[r2SCAN meta-GGA] rutile germanium(IV) oxide in P4_2/mnm, #136, vanadium diffusing interstitially, q=+2, unpaired electrons: 3: migration barrier (along [0 0 1]) = 1.36 eV, upper bound on the migration barrier (in all three dimensions) = 1.70 eV